Calculated properties

monoclinic Mn3GeO4 (space group Cm, No. 8) by rev-vdW-DF2 → shortest Ge nearest-neighbour distance 1.891 Å, distance from Ge to its farthest first-shell neighbor 1.891 Å
tetragonal Ti2AuCuSi4 (space group P-4m2, No. 115), at 5 GPa by r²SCAN → density of states within about 0.2 eV of the Fermi energy 0.425 states/eV per atom